[DFT-HSE06] Ni3AuIn8 [Ibam, orthorhombic]: mean atomic volume = 19 Å^3/atom
[DFT-r2SCAN] delafossite silver indium oxide, Zr(In), 1 in 7: lattice parameter a = 3.293 Å, length of lattice vector c = 19.12 Å, mean distance between the dopant and its 6 nearest neighbours = 2.122 Å, relative change in mean atomic volume = 1.444 %
[DFT-PBEsol] ordered Mg0.25Zn0.75O [C2/m, monoclinic], (001) facet, 11.1 Å film: ionisation energy = 6.0 eV
[SCAN+rVV10] PtN2 [Pa-3], Sc substituting for Pt, 1 in 8 (remark: doubtful: it includes the strain energy of another functional's geometry): substitution energy = -2.2 eV
[optB88-vdW] TiMo2Ge6 [C222, orthorhombic]: mean density of states in a window of roughly ±0.4 eV centred on EF = 0.416 states/eV per atom
[HSE06+D3(BJ)] TaW2S6 [Cm]: theoretical Eg = 0.0 eV
[DFT-PBEsol] La2AgIn3 [P3m1, trigonal], (11-20) facet, 4.9 Å film: work function = 3.8 eV
[DFT-HSE06] Po (polonium) [Pm-3m, cubic], (311) facet, 11.9 Å film: theoretical Eg = 0.0 eV; vs lab value: bulk Po (Pm-3m): band gap 0 eV (metallic, no gap)
[DFT-HSE06] Sr2In2O5, film with its surfaces parallel to the (100) planes, about 14 Å thick (on the ordered crystal's own axes), with Ca for the outermost Sr: ionisation energy = 5.2 eV
[DFT-r2SCAN] ScRu3Sn2 [P-3m1, trigonal]: formation energy per atom = -0.5 eV per atom
[HISS+SOC] Pb2SnS3, film with its surfaces parallel to the (100) planes, about 8 Å thick ({110} on the underlying cubic axes), with Cd for the outermost Pb: theoretical Eg = 1.6 eV
[r2SCAN-L] NbRhPt3 [Cmcm, orthorhombic], (001) facet, 7.7 Å film: mean density of states in a window of roughly ±0.2 eV centred on EF = 0.828 states/eV per atom
[DFT-HSE06] Sr2ZnNAs [P21/m, monoclinic]: theoretical Eg = 1.5 eV
[DFT-r2SCAN] V3Al [P4/mmm]: mean density of states in a window of roughly ±0.2 eV centred on EF = 0.700 states/eV per atom, average Fermi velocity = 3.012 10⁵ m/s
[DFT-PBEsol] Ti6NbMoC4 [R3m, rhombohedral], neutral Nb(Ti) (site 2 of 2), 24-atom cell, from the pure elements: defect formation energy = 0.4 eV
[DFT-PBEsol] TaMoSi, film with its surfaces parallel to the (010) planes, about 12 Å thick ({100} on the underlying tetragonal axes), with Ti for the outermost Ta: magnetic moment = 0.1 μB/atom
[DFT-r2SCAN] BaNiGa3 [I4mm, tetragonal], (100) facet, 4.4 Å film: surface formation energy = 0.8 J m⁻²
[r2SCAN+D3(BJ)] BiIn2SbTe6 [Cm], neutral Te-on-In antisite (site 2 of 2), 30-atom cell, from the pure elements: defect formation energy = 1.6 eV
[DFT-PBEsol] A15 elemental chromium, Lu(Cr) (14-fold site), 6.25% Lu: mean density of states in a window of roughly ±0.4 eV centred on EF = 0.936 states/eV per atom
[DFT-PBEsol] Sc2VAsO8 [I-4m2]: static relative permittivity = 15
[SevenNet-l3i5 (machine-learned potential)] CoAlSi [F-43m, cubic], neutral Va(Si), 24-atom cell, from the pure elements: defect formation energy = 2.9 eV
[PBEsol+D3(BJ)] Mg5CdSSe5 [P31m, trigonal]: effective mass of electrons = 0.18 m₀
[DFT-PBEsol] CsPb2Cl5 [Immm, orthorhombic], (100) facet, 4.3 Å film: E_vac − E_CBM = 2.6 eV
[DFT-r2SCAN] Fe5Co2Ni5 [C2/m, monoclinic]: mean density of states in a window of roughly ±0.4 eV centred on EF = 0.653 states/eV per atom, spin polarization P close to the Fermi level = -60.82 %, largest atomic spin magnetic moment = 2.931 Bohr magnetons